When the As–C complex (As_Si–C_i) in 4H-silicon carbide (4H polytype, charge 0, spin 1/2, on the hexagonal site of Si, about Cs symmetry, nucleus: C with 1 C at 1.40 Å, 1 As at 1.77 Å and 3 Si at 1.98 to 2.22 Å, part of the defect and with the most spin) is calculated with HSE06 hybrid DFT, the principal ¹³C hyperfine value (smallest in size) is -2.59 MHz, the principal ¹³C hyperfine value (middle in size) is -3.78 MHz, the principal ¹³C hyperfine value (largest in size) is 133 MHz and the core-polarization part of the isotropic ¹³C hyperfine coupling is -52.7 MHz.